DFT results

Q: What does DFT (r2SCAN) give for Ba4AgHgGeSb (P4/mmm)?
A: The cell volume per atom is 35.3 A^3/atom.

Task: estimate the DFT (r2SCAN) result for a neutral missing O atom in YSc2O4 (Cmcm, #63).
Answer: M_tot(with vacancy) − M_tot(pristine) 0.00 μ_B

Task: estimate the DFT (r2SCAN) result for the Sr3LaZnRuO8 (011) surface (Amm2, #38).
Answer: E_surf 0.93 J/m²

Q: What does r²SCAN+rVV10 give for CsAsO3 (P21/c, #14)?
A: The magnetic moment is 0.00 μB per atom.

Task: estimate the r²SCAN+rVV10, with faces that a learned potential relaxed and DFT didn't result for Cs2Mo3Re3Sb3Se3 (P-6, #174).
Answer: formation energy of a 5 nm nanoparticle from MLIP-relaxed slabs (no DFT relaxation) -0.292 eV per atom

Q: What does DFT-PBEsol give for W4BeB4 (Cmcm, #63)?
A: The cell volume per atom is 9.9 A^3/atom.

Q: What does DFT (r2SCAN) give for Zr3TiO8 (Ia-3, #206)?
A: The magnetic moment is 0.00 μB per atom.

Q: What does DFT (r2SCAN) give for Na4Li5Mg6GaSb8O32 (I-4)?
A: The enthalpy of formation is -2.05 eV per atom.

Q: What does r²SCAN+rVV10 give for a neutral Ba vacancy in Ba2AgO3 (Immm)?
A: The M_tot(with vacancy) − M_tot(pristine) is 0.00 μ_B.

Q: What does DFT (r2SCAN) give for TaW3 (Immm, #71)?
A: The shear modulus is 131 GPa and the elastic modulus is 341 GPa.

Task: estimate the r²SCAN+rVV10 result for the (111) surface of RhIn2Ga (P42/mnm).
Answer: E_surf 1.05 J/m²

Task: estimate the r²SCAN+rVV10 result for Cs4AsSe4 (P-1, #2).
Answer: cell volume per atom 39.0 A^3/atom

Q: What does DFT (r2SCAN) give for Hf3ZrO8 (P-42m, #111)?
A: The cell volume per atom is 11.1 A^3/atom.

Task: estimate the r²SCAN+rVV10 result for Ba5Ru2O9(O2) (C2/c).
Answer: enthalpy of formation -2.34 eV per atom

Q: What does hybrid DFT (HSE06) give for ZnMoSi2N4Cl2 (Pc, #7)?
A: The magnetic moment is 0.00 μB per atom.

Task: estimate the DFT (r2SCAN) result for the YRh2 (10-11) surface (P63/mmc, #194).
Answer: E_surf 1.87 J/m²

Q: What does hybrid DFT (HSE06) give for MgPt2Ga2 (P-3m1, #164)?
A: The magnetic moment is 0.00 μB per atom.

Task: estimate the RPA, on RPBE's structures result for the ThCr2Si2-type YIr2Si2 (001) surface (sites: 2).
Answer: adsorption energy of CO in the random phase approximation -1.11 eV

Task: estimate the r²SCAN+rVV10 result for CaY2ZrS6 (C2/m, #12).
Answer: bulk modulus 46 GPa

Q: What does r²SCAN+rVV10 give for the wurtz-stannite Ag2CdGeS4 (110) surface?
A: The E_surf is 0.41 J/m².

Q: What does r²SCAN+U+rVV10 give for KCoO2 (R-3m, #166)?
A: The enthalpy of formation is -1.38 eV per atom.

Q: What does DFT (r2SCAN) give for the NdNi4In (100) surface (F-43m, #216) (no spin)?
A: The WF is 2.99 eV.

Task: estimate the DFT (r2SCAN) result for Mg5Pt6Tl (P4/mmm, #123).
Answer: cell volume per atom 16.1 A^3/atom

Q: What does hybrid DFT (HSE06) give for CuGa7Al7BiAs16 (C2)?
A: The enthalpy of formation is -0.41 eV per atom.

Task: estimate the DFT (r2SCAN) result for Sr2Si3O8 (P21/c, #14).
Answer: enthalpy of formation -3.14 eV per atom

Task: estimate the DFT (r2SCAN) result for Rb16W7O29 (P1, #1).
Answer: cell volume per atom 21.9 A^3/atom

Task: estimate the DFT (r2SCAN) result for GeSb7 (Pm, #6).
Answer: shear modulus 19 GPa and elastic modulus 47 GPa

Q: What does TASK give for NdThB2CN3 (R32, #155) (remark: 4f levels left out)?
A: The calculated Eg^dir − Eg (TASK) is 0.01 eV.

Task: estimate the DFT (r2SCAN) result for the Pd3Pb3Bi4 (021) surface (Cmcm, #63) (remark: perhaps lowered by a distortion).
Answer: E_surf 0.53 J/m²

Q: What does DFT (r2SCAN) give for PbTi3O7 (P21/m, #11)?
A: The calculated density is 5.74 g/cm^3, the formation energy with respect to competing phases is -8 meV/atom and the atomization energy per atom is 6.32 eV per atom.
When it is measured, the density is 5790 kg/m³, or 5.79 g/cm³ (monoclinic).

Q: What does DFT-PBEsol give for Sc3AsSe (P4/nmm, #129)?
A: The magnetic moment is 0.00 μB per atom.

Task: estimate the the study of doping limits (r²SCAN+rVV10, against HSE06's band edges) result for W2TeSe3 (R3m).
Answer: VBM-referenced Fermi energy at the hole-doping limit -1.19 eV and n-type dopability limit below the conduction-band minimum (CBM) -0.88 eV